r2SCAN-D4//ωB97X-D3(BJ) run on the gas-phase ligand exchange Ni(acac)2 + AlH(CH3)2 → NiH(acac) + Al(acac)(CH3)2, acac: acetylacetonate (remark: not checked against measurements; a ground state's spin is unsure) finished: TS enthalpy at 298 K vs. separated reactants (triplet path, step 2 of 2) = -128.2 kJ mol⁻¹
PBE0-D3(BJ)//ωB97X-D3(BJ) run on gas-phase reaction RuCp2 + Si(OCH3)(OSiH3)3 → Ru(CH3O)Cp + Si(OSiH3)3(cyclo[CHCHCHCHCH]), second reactant: a molecular model of a methoxy group; surface modeled: silica (remark: not checked against measurements; another of the model's groups binds in the highest saddle, which may lie too low; a lower saddle may exist) finished: H(TS) − ΣH(isolated starting reactants) at 298 K for step 2 of 2 on the singlet path = 289.3 kJ mol⁻¹
PBE0-D3(BJ)//ωB97X-D3(BJ) run on gas-phase ligand exchange between RhCl(CO)₂ and SiF₄ to form RhF(CO)₂ and SiClF₃ (remark: not checked against measurements) finished: H(TS) − ΣH(isolated starting reactants) at 298 K for step 1 of 2 on the singlet path = -2.6 kJ mol⁻¹
r2SCAN-D4//ωB97X-D3(BJ) run on gas-phase oxidative-addition pathway from Mo(CH₂CHCHCH₂)₂ + CH₄ to MoH(CH₂CHCHCH₂)₂(CH₃) (remark: the same calculation in ωB97M-V missed its lab check on activation energies; one step's saddle wasn't found in DFT) finished: H(TS) − ΣH(isolated starting reactants) at 298 K for step 2 of 2 on the singlet path = 10.9 kJ mol⁻¹
ωB97M-V//ωB97X-D3(BJ) run on gas-phase ligand exchange between WOF₄ and SiCl₄ to form WOClF₃ and SiCl₃F (remark: not checked against measurements; part of the path wasn't followed, so the barrier may be higher) finished: enthalpy barrier at 298 K for the singlet channel relative to the free reactants = 67.4 kJ mol⁻¹
PW6B95-D3(BJ)//ωB97X-D3(BJ) run on gas-phase ligand exchange between SnCl₂ and Al(C₂H₅)₃ to form Sn(C₂H₅)Cl and Al(C₂H₅)₂Cl (remark: not checked against measurements) finished: H(TS) − ΣH(isolated starting reactants) at 298 K for step 2 of 2 on the singlet path = -73.7 kJ mol⁻¹
PW6B95-D3(BJ)//ωB97X-D3(BJ) run on gas-phase ligand exchange between HfI₄ and In(CH₃)₃ to form Hf(CH₃)I₃ and In(CH₃)₂I (remark: not checked against measurements) finished: H(TS) − ΣH(isolated starting reactants) at 298 K for step 1 of 2 on the singlet path = -25.1 kJ mol⁻¹
r2SCAN-D4//ωB97X-D3(BJ) run on gas-phase oxidative-addition pathway from Ru(CH₂CHCH₂)₂ + N₂H₄ to Ru(CH₂CHCH₂)₂(NH₂)₂ (remark: the same calculation in ωB97M-V missed its lab check on activation energies; spin-contaminated) finished: H(TS) − ΣH(isolated starting reactants) at 298 K for step 2 of 2 on the singlet path = -23.6 kJ mol⁻¹
PW6B95-D3(BJ)//ωB97X-D3(BJ) run on the gas-phase oxygen transfer Cu(acac) + N2O → CuO(acac) + N2, acac: acetylacetonate (remark: the same calculation in ωB97M-V missed its lab check on activation energies; a far lower saddle may exist) finished: TS enthalpy at 298 K vs. separated reactants (triplet path, step 1 of 2) = 118.4 kJ mol⁻¹
r2SCAN-D4//ωB97X-D3(BJ) run on gas-phase ligand exchange between Co(CH₂CHCH₂)(CO)₃ and Al(C₂H₅)₃ to form Co(C₂H₅)(CO)₃ and Al(CH₂CHCH₂)(C₂H₅)₂ (remark: not checked against measurements; a lower saddle may exist) finished: H(TS) − ΣH(isolated starting reactants) at 298 K for step 2 of 2 on the singlet path = 53.0 kJ mol⁻¹
PBE0-D3(BJ)//ωB97X-D3(BJ) run on the gas-phase ligand exchange Pt(CH3)2(cod) + GeH4 → PtH(CH3)(cod) + GeH3CH3, cod: 1,5-cyclooctadiene (remark: not checked against measurements) finished: H(TS) − ΣH(isolated starting reactants) at 298 K for step 2 of 2 on the singlet path = 111.0 kJ mol⁻¹
ωB97M-V//ωB97X-D3(BJ) run on gas-phase ligand exchange Co(acac)2 + AlH(CH3)2 → CoH(acac) + Al(acac)(CH3)2, acac: acetylacetonate (remark: not checked against measurements) finished: transition-state enthalpy at 298 K relative to the separated reactants, quartet path, step 1 of 2 = -85.7 kJ mol⁻¹